DFT results

HSE06 on r2SCAN+rVV10 geometries predicts that wurtzite AlN with Ca on 8.33% of the cation sites and Ta on 4.17% of the cation sites (stress-free, one quasi-random Al42Ca4Ta2N48 cell) (remark: this method missed its lab check) has a calculated energy gap (counting any defect levels) of 3.78 eV.
r2SCAN predicts that layered hexagonal AlN alloyed with Sc (33.3% of the cation sublattice), flat layers imposed (cell and ions relaxed to zero stress, single Al32Sc16N48 SQS cell) (remark: the same calculation in HSE06 missed its lab check) has a calculated energy gap (counting any defect levels) of 1.90 eV.
HSE06 on r2SCAN+rVV10 geometries gives tetragonal (P42/nmc) HfO2 with Si on 6.25% of the cation sites (clamped to the polar phase's (001) plane at +1% biaxial strain, in its own lowest orientation, one quasi-random Hf30Si2O64 cell) (remark: not checked against measurements; the tetragonal cell is distorted, and is tetragonal only on average) a calculated energy gap (counting any defect levels) of 6.25 eV.
r2SCAN gives tetragonal (P42/nmc) Hf0.5Zr0.5O2 with Ni on 9.38% of the cation sites and compensating vacancies on 4.69% of the O sites (stress-free, one quasi-random Zr15Hf14Ni3O61 cell) (remark: not checked against measurements; the tetragonal cell is distorted, and is tetragonal only on average; the atoms moved further after the cell was relaxed, which leaves some stress) a calculated energy gap (counting any defect levels) of 2.64 eV.
PBEsol predicts that antipolar orthorhombic (Pbca) Hf0.5Zr0.5O2 with Ce on 6.25% of the cation sites (clamped to the polar phase's (001) plane at -1% biaxial strain, in its own lowest orientation, one quasi-random Hf15Zr15Ce2O64 cell) (remark: not checked against measurements) has a calculated energy gap (counting any defect levels) of 2.27 eV.
HSE06 on r2SCAN+rVV10 geometries predicts that B-doped antipolar orthorhombic Pbca ZrO2 with 6.25% B on the cation sites and 1.56% charge-compensating O vacancies on the O sites (cell and ions relaxed to zero stress, single Zr30B2O63 SQS cell) (remark: not checked against measurements) has a calculated energy gap (counting any defect levels) of 5.09 eV.
HSE06 on r2SCAN+rVV10 geometries predicts that rutile TiO2 with 1 Al_Ti and 1 H_i per 8-f.u. cell (most stable candidate in the search, (101) layer of P1 symmetry locked in plane to the SnO2 lattice) (remark: not checked against measurements; for one orientation of the dopants) has a calculated energy gap of 3.87 eV.
LDA predicts that t-phase Hf0.5Zr0.5O2 (P42/nmc) with 6.25% Al (cation-site basis) and 1.56% compensating O vacancies (O-site basis) (in-plane cell vectors of the polar phase's (111) plane scaled by +2% biaxial strain, own orientation of lowest energy, one special quasi-random Hf15Zr15Al2O63 cell) (remark: not checked against measurements; the tetragonal cell is distorted, and is tetragonal only on average) has a calculated energy gap (counting any defect levels) of 4.00 eV.